Formula  Symmetry  System  Theory  Result
C₁₃H₁₀N₄O₅  C2, No. 5  (010) in-plane biaxial strain of -1.5%  HSE06+D3  first-shell C bond distance (max.) 1.453 angstrom; lattice strain perpendicular to the (010) planes 1.171 %
Zr₅IrIn₄  P4/mmm, No. 123  -  PET-OMat-S (machine-learned potential)  B0 101 GPa
PbCd₄Se₅  Imm2, No. 44  -1.5% uniaxial deformation along [001]  DFT-PBEsol  electron effective mass m* 0.59 m0
FePd₅Sb  P4/mmm, No. 123  -2.25% uniaxial deformation along [110]  DFT-PBEsol  atomic volume 15.9 Å³/atom